We ran r2SCAN on Nd₅Ru₁₉P₁₂ (space group P6̄2m, hexagonal) (remark: 4f levels left out) and found that its calculated band gap is 0.00 eV.
When ZrOF₂ (space group Pca2₁, orthorhombic) is calculated with r2SCAN+rVV10, the volume is 12.2 Å³ per atom.
When Ba3Mg4Ag4 (space group Immm) is calculated with r2SCAN, the nearest neighbours (Mg–Ag) is 2.91 Å and the nearest neighbours (Ba–Ag) is 3.43 Å.
When CaMg₂Pd (space group Cmcm, orthorhombic) is calculated with r2SCAN, the width of hyperbolic range is 0.00 eV and the mean interband ε2 from 800 to 2500 nm is 33.
When PtGaF₆ (space group P1̄, triclinic) is calculated with r2SCAN, the elastic constant (C11) is 81.6 GPa, the elastic constant (C12) is 6.0 GPa, the elastic constant (C13) is 38.7 GPa, the elastic constant (C22) is 71.9 GPa, the elastic constant (C23) is 38.6 GPa and the elastic constant (C33) is 92.9 GPa.
When Ir₄Al₈B (space group I4₁/acd, tetragonal) is calculated with r2SCAN, the plasma frequency is 1.93 eV, the rms Fermi velocity is 2.55 ×10⁵ m/s, the resistivity times mean free path is 36.2 ×10⁻¹⁶ Ω m², the lowest plasma frequency is 1.22 eV, the highest plasma frequency is 2.21 eV and the resistivity times mean free path along best axis is 28.0 ×10⁻¹⁶ Ω m².
We ran r2SCAN on CsCu2F7 (space group C2/c) and found that its electrons per atom (filled shells, Cs 5p) is 6.0, its band centre from the valence band top (filled shells, Cs 5p) is -4.10 eV, its electrons per atom (filled shells, Cu 3d) is 8.8, its band centre from the valence band top (filled shells, Cu 3d) is -2.43 eV, its electrons per atom (filled shells, F 2p) is 5.6 and its band centre from the valence band top (filled shells, F 2p) is -2.48 eV.
When C₈H₉BrN₂O₄ (space group P1̄, triclinic) is calculated with r2SCAN+rVV10, the electron mass (at 10° from [110]) is 8.9 m_e and the electron mass (at 13° from [1−10]) is 22 m_e.